Simulation summary

formula, space group, method, result
Ag2BiScSe4, #10, r²SCAN, quadrupole coupling size (Sc) 2.77 MHz; highest NQR line (Sc) 0.588 MHz
Ba2Pd2Sb, #15, r2SCAN+rVV10, quadrupole coupling size (Pd) 257 MHz; highest NQR line (Pd) 75.7 MHz; field gradient Vzz (Sb) 13.8 ×10²¹ V/m²; field gradient's asymmetry (Sb) 0.43; quadrupole coupling size (Sb) 181 MHz; highest NQR line (Sb) 52.6 MHz
O7PVZn2, #8, r²SCAN, quadrupole coupling size (V) 10.5 MHz; highest NQR line (V) 2.21 MHz; field gradient Vzz (P) 3.46 ×10²¹ V/m²; field gradient's asymmetry (P) 0.24
HfLiS4Sc, #74, r²SCAN, quadrupole coupling size (Sc) 5.01 MHz; highest NQR line (Sc) 1.05 MHz; field gradient Vzz (Hf) -6.71 ×10²¹ V/m²; field gradient's asymmetry (Hf) 0.12; quadrupole coupling size (Hf) 547 MHz; highest NQR line (Hf) 117 MHz
Mn3Co4Sb, I4/mmm, r²SCAN, quadrupole coupling size (Sb) 16.4 MHz; highest NQR line (Sb) 4.93 MHz
CrO7P2Zn, #2, r2SCAN+U, quadrupole coupling size (Cr) 5.20 MHz; highest NQR line (Cr) 2.75 MHz
Al2MnO8W, #65, r2SCAN+U, quadrupole coupling size (Al) 8.17 MHz; highest NQR line (Al) 2.38 MHz; field gradient Vzz (W) 16.6 ×10²¹ V/m²; field gradient's asymmetry (W) 0.39
CaFS, #64, r²SCAN, quadrupole coupling size (S) 43.5 MHz; highest NQR line (S) 21.7 MHz; field gradient Vzz (F) -1.12 ×10²¹ V/m²; field gradient's asymmetry (F) 0.23
O6SbTiYb, #149, r²SCAN, quadrupole coupling size (Sb) 37.7 MHz; highest NQR line (Sb) 11.3 MHz; field gradient Vzz (O) 6.45 ×10²¹ V/m²; field gradient's asymmetry (O) 0.62; quadrupole coupling size (O) 3.99 MHz; highest NQR line (O) 1.13 MHz
Cr2MnSi6, #21, r²SCAN, quadrupole coupling size (Mn) 17.4 MHz; highest NQR line (Mn) 5.23 MHz
CeIn2GaCl6, P21/c, r2SCAN+U, quadrupole coupling size (Ga) 3.94 MHz; highest NQR line (Ga) 2.03 MHz
Ca4As2N, I4/mmm, r²SCAN, quadrupole coupling size (N) 0.720 MHz; highest NQR line (N) 0.540 MHz
Ag2MgPd, #123, r²SCAN, quadrupole coupling size (Pd) 77.7 MHz; highest NQR line (Pd) 23.3 MHz; field gradient Vzz (Ag) 5.86 ×10²¹ V/m²; field gradient's asymmetry (Ag) 0.97
C14H16N2O6S2, #14, r2SCAN+rVV10, quadrupole coupling size (S) 33.6 MHz; highest NQR line (S) 17.2 MHz
CuIn3Pd2Sc3, #189, r²SCAN, quadrupole coupling size (Pd) 210 MHz; highest NQR line (Pd) 63.1 MHz; field gradient Vzz (Cu) 3.79 ×10²¹ V/m²; field gradient's asymmetry (Cu) 0.00; quadrupole coupling size (Cu) 20.2 MHz; highest NQR line (Cu) 10.1 MHz
Zr3Pt3Zn2Al, Amm2, r²SCAN, quadrupole coupling size (Al) 0.862 MHz; highest NQR line (Al) 0.253 MHz